rhombohedral NaTaN2 (space group R-3m, No. 166); evGW0 from PBE; least direct gap by evGW0 2.96 eV